Simulation summary

r²SCAN+rVV10 predicts that Ba3Ta2CrO9 (P-3m1) (-2% uniaxial strain along [0001]) has a density of states within about 0.4 eV of the Fermi energy of 0.133 states/eV per atom, an electron spin polarization in an energy window around EF of -70.96 %, a maximum spin magnetic moment on a single atom of 2.300 Bohr magnetons, an E_strain of 4.522 meV atom⁻¹ and a tension-positive uniaxial stress of -5.567 GPa.

LDA predicts that BaSrAg2PSb (Imm2, orthorhombic) has a density of states within about 0.4 eV of the Fermi energy of 0.139 states/eV per atom.

HSE03 predicts that LuScNb2Si2 (Pmma, orthorhombic) has a density of states within about 0.4 eV of the Fermi energy of 0.665 states/eV per atom.

r²SCAN predicts that TaNbRu3 (Cmmm, orthorhombic) has a density of states within about 0.4 eV of the Fermi energy of 0.634 states/eV per atom and an energy relative to the Cmcm ordering of 0.402 meV atom⁻¹.

As measured, unstrained NpSn3 (AuCu3 type, Pm-3m) has an ordered moment of 0.29 μB (for Np, from Mössbauer effect, not neutrons). HISS predicts that NpSn3 (P4/mmm, tetragonal) (+1% (100) biaxial strain) has a density of states within about 0.4 eV of the Fermi energy of 0.392 states/eV per atom and a maximum spin magnetic moment on a single atom of 3.873 Bohr magnetons.

PBEsol gives MnRu2Ga (R-3m, rhombohedral) a density of states within about 0.4 eV of the Fermi energy of 0.462 states/eV per atom and a maximum spin magnetic moment on a single atom of 2.524 Bohr magnetons.

PBEsol predicts that HfNb6C2N5 (Imm2, orthorhombic) (at 8 GPa) has a density of states within about 0.4 eV of the Fermi energy of 0.405 states/eV per atom.

r²SCAN predicts that CuS2C2O6Cl6 (P-1, triclinic) has a density of states within about 0.4 eV of the Fermi energy of 0.246 states/eV per atom.

HSE06 gives ZrNbFe2P2 (Pmn2_1, orthorhombic) (remark: doubtful: the average over energy may be far from the value at the Fermi level itself, and can even change the other way) a density of states within about 0.4 eV of the Fermi energy of 0.380 states/eV per atom.

r²SCAN gives MgNi3O4 (Pm-3n, cubic) a density of states within about 0.4 eV of the Fermi energy of 0.262 states/eV per atom.

r²SCAN+D3(BJ)+SOC gives Ti2TaMoC3 (P-1, triclinic) a density of states within about 0.4 eV of the Fermi energy of 0.415 states/eV per atom.

LDA predicts that Ag2CoGeSe4 (Pmn2_1, orthorhombic) (UUDD spin arrangement) (remark: doubtful: this method may have relaxed the cell to another structure than the given one) has a density of states within about 0.4 eV of the Fermi energy of 0.579 states/eV per atom, a maximum spin magnetic moment on a single atom of 1.547 Bohr magnetons and an E − E(parallel-spin start) of -25.89 meV per Co atom.

PBEsol gives HfZrNi4 (P-3m1, trigonal) a density of states within about 0.4 eV of the Fermi energy of 0.978 states/eV per atom.

HSE06+D3(BJ) predicts that HfSn3S4Se2Te2 (Cm, monoclinic) has a density of states within about 0.4 eV of the Fermi energy of 0.132 states/eV per atom.

LDA gives IrCo2 (P-3m1, trigonal) (+2.4% equibiaxial strain in (0001), other strain components zero) a density of states within about 0.4 eV of the Fermi energy of 1.383 states/eV per atom and a maximum spin magnetic moment on a single atom of 1.550 Bohr magnetons.

r²SCAN gives ZrTiN2 (P2/m, monoclinic) a density of states within about 0.4 eV of the Fermi energy of 0.431 states/eV per atom and an energy relative to the C2 ordering of 18.71 meV atom⁻¹.

HSE06 predicts that Hf3TiSe7Te (P3m1) has a density of states within about 0.4 eV of the Fermi energy of 0.157 states/eV per atom.

r²SCAN+D3(BJ) gives NbSn4S6Se4 (P3m1, trigonal) ([11-20], [1-100] shear strain component = +2.4%) a density of states within about 0.4 eV of the Fermi energy of 0.171 states/eV per atom, an E_strain of 2.083 meV atom⁻¹ and a τ_shear of 1.179 GPa.

MS0 predicts that In3TeSeS2 (P1, triclinic) has a density of states within about 0.4 eV of the Fermi energy of 0.209 states/eV per atom.

PBEsol gives HfZrCu2Ga2 (P-6m2, hexagonal) (uniaxial strain ∥ [0001]: +1%) a density of states within about 0.4 eV of the Fermi energy of 0.668 states/eV per atom, an E_strain of 0.322 meV atom⁻¹ and a tension-positive uniaxial stress of 0.841 GPa.

r²SCAN-L predicts that Mg2Hf2SbAs (Cmcm, orthorhombic) has a density of states within about 0.4 eV of the Fermi energy of 0.425 states/eV per atom.

r²SCAN gives Ni6CoSi7 (P4/mmm, tetragonal) (-1% (100) biaxial strain) a density of states within about 0.4 eV of the Fermi energy of 0.329 states/eV per atom, an E_strain of 0.558 meV atom⁻¹ and an average in-plane normal stress (+ tensile, − compressive) of -0.438 GPa.

HSE06+D3(BJ) predicts that TaNb2MoS8 (Pmm2, orthorhombic) (at 0.5 GPa) has a density of states within about 0.4 eV of the Fermi energy of 0.372 states/eV per atom.

r²SCAN predicts that HfTiAu8Zn6 (Cmmm) (+2.4% uniaxial strain along [100]) has a density of states within about 0.4 eV of the Fermi energy of 0.417 states/eV per atom, an E_strain of 1.822 meV atom⁻¹ and a tension-positive uniaxial stress of 1.329 GPa.